| formula | space group | case | theory | remark | result | experiment |
|---|---|---|---|---|---|---|
| TiNbSi2 | Immm | (100) surface, 7.1 Å film | PBE | - | mean nearest-neighbour distance 2.573 Å; extent of the slab's atomic coordinates along the surface normal 5.394 Å; closest atom–atom distance 2.535 Å | - |
| (010) Hf1 N2 Ti3 surface | #38 | 3.5 Å thick film | PET-OMAD-S (machine-learned potential) | - | specific surface energy 2.1 J/m^2 | - |
| Bi1 Cu1 O1 Te1 | #129 | neutral Te-on-Bi antisite, pure-element reservoirs, 32-atom supercell | PBE | - | formation enthalpy 2.1 eV | - |
| Al1 As3 Ga2 In1 Sb1 | #6 | - | PET-MAD-S 1.6 (machine-learned potential) | - | mean atomic volume 26 Å3/atom | - |
| AlB2N2P | Cm | neutral Al vacancy, 36-atom cell | PBE+D3(BJ) | doubtful | total spin moment ms of the cell 0.333 Bohr magnetons; maximum site-projected spin moment 0.106 Bohr magnetons | - |
| (112̄0) H1 I1 Ni1 surface | #194 | 6.6 Å thick film | PET-OMat-S (machine-learned potential) | - | specific surface energy 0.2 J/m^2 | - |
| Cu1 F6 Sn1 | #2 | In dopant on a Sn site, 1 out of 4 | LDA+U | doubtful | calculated largest gap near EF 1.794 eV | - |
| Ir1 Mn1 Si1 | #62 | - | PBE | - | calculated VBM–CBM gap 0.0 eV | - |
| IrO2 | Pa-3 | - | LDA | - | DOS near EF (about ±0.4 eV) 0.608 states/eV per atom | - |
| (100) Ge1 Si1 surface | #45 | 13.5 Å film with H-terminated surfaces | PBEsol | - | distance between the slab's top and bottom atomic planes, not counting H 11.35 Å; shortest distance between non-H atoms 2.369 Å | - |
| GaS | - | Se substituting for S in a sheet, 1 in 18 | PBE | doubtful: it includes the strain energy of another functional's geometry | substitution energy E_sub 0.2 eV | - |
| Si4 Ta1 Ti1 W2 | #25 | Zn dopant on a Si site (next to 6 Si, 2 Ta, 1 Ti and 3 W), with 6.25% zinc | PBE | - | a 2.995 Å; b 7.870 Å; unit-cell edge length c 5.179 Å; mean dopant-site bond length (CN = 12) 2.804 Å; lattice volume change on a per-atom basis 0.067 % | - |
| alpha-Si₃N₄ | - | O dopant on a N site (site 4 of 4), 1 out of 16 | MACE-MPA-0 (machine-learned potential) | - | substitution energy E_sub -1.9 eV | - |
| (112̄0) Mo3 Nb1 Ta1 surface | #160 | 6.8 Å thick film | revPBE | - | DOS near EF (about ±0.2 eV) 1.099 states/eV per atom | - |
| (001) rocksalt NaCl surface | #225 | 5.6 Å thick film | PBE | - | specific surface energy 0.1 J/m^2 | surface energy 0.3 J/m² ((001) face, extrapolated to 0 K, cleavage or contact angle) |
| (112̄0) Ba1 F4 Sr1 surface | #166 | 8.6 Å thick film | revTPSS | - | calculated smallest valence-to-conduction band gap at the same k-point 5.734 eV | - |
| HfZrO4 | I41/a | - | HSE06@PBE | - | calculated smallest valence-to-conduction band gap at the same k-point 6.280 eV | - |
| 312 MAX phase Ti₃C₂Ge | - | Zr dopant on a Ti site (6-fold site), 1 out of 24 | PBEsol | - | DOS near EF (about ±0.4 eV) 0.300 states/eV per atom | - |
| Al5 Rh1 | #38 | - | AM05 | - | DOS near EF (about ±0.4 eV) 0.383 states/eV per atom | - |
| RuNiSi4 | C2/m | (100) surface, 12.5 Å film | PBE | - | mean nearest-neighbour distance 2.341 Å; extent of the slab's atomic coordinates along the surface normal 10.82 Å; closest atom–atom distance 2.300 Å | - |
| Ni1 Si4 Ti1 | #166 | - | PET-OMat-S (machine-learned potential) | - | G_Hill 63.91 GPa; E_VRH 163.1 GPa; c11 188.5 GPa; c12 94.86 GPa; c13 72.71 GPa; c33 235.9 GPa | - |
| Ba1 O6 Pb1 S1 | #216 | neutral vacancy on the S sublattice, 36 atoms per supercell | PBE | doubtful: the average over energy may be far from the value at the Fermi level itself, and can even change the other way | DOS near EF (about ±0.4 eV) 0.708 states/eV per atom | - |
| (110) F6 K2 Mg1 Mn1 surface | #12 | 9.3 Å thick film | PET-OMat-S (machine-learned potential) | doubtful: the cells may differ in a second way, such as a distortion that only some of them made, so their differences needn't come from the stated change | specific surface energy 0.4 J/m^2 | - |
| Al1 N6 Sc3 Y2 | #8 | - | PBEsol | - | E_form -1.8 eV atom⁻¹ | - |
| N2 Sc1 Ti1 | #166 | neutral Ti-on-Sc antisite, pure-element reservoirs, 28-atom supercell | MACE-MPA-0 (machine-learned potential) | - | formation enthalpy 0.4 eV | - |
| (112̄0) C1 Ta1 W1 surface | #156 | 6.1 Å thick film | PET-OMAD-S (machine-learned potential) | - | specific surface energy 3.6 J/m^2 | - |
| BN | - | Ge substituting for N in a sheet, 1 in 16 | LDA | - | calculated largest gap near EF 2.604 eV; calculated occupied-unoccupied gap 0.498 eV | - |
| (100) rutile GeO₂ surface | - | 11.2 Å thick film | WC | - | ionization potential (IP) 8.3 eV | - |
| Al8 C3 Si3 | #1 | neutral vacancy on the C sublattice (site 3 of 3), pure-element reservoirs, 28-atom supercell | PW91 | doubtful: it includes the strain energy of another functional's geometry | formation enthalpy 1.3 eV | - |
| Cd2 Mg3 Te6 Zn1 | #8 | - | GLLB-SC | - | calculated VBM–CBM gap 2.4 eV | - |
| Ta1 Te4 V1 | #10 | two-dimensional (2D) nanosheet, N = 2 layers | LDA (VWN) | - | magnetic moment 0.1 μB/atom | - |
| (001) Co2 Fe2 Mn1 surface | #71 | 6.1 Å thick film | PET-OMat-S (machine-learned potential) | - | specific surface energy 2.6 J/m^2 | - |